Task: estimate the PBEsol at r²SCAN's lattice result for the C_Si-N_C complex in 4H-silicon carbide in P6_3mc (4H structure, net charge 0, Cs-symmetric geometry).
Answer: mean separation of the defect's carbon atom from 3 neighbouring carbon atoms 1.554 angstrom and mean separation of the defect's nitrogen atom from 3 neighbouring silicon atoms 1.776 angstrom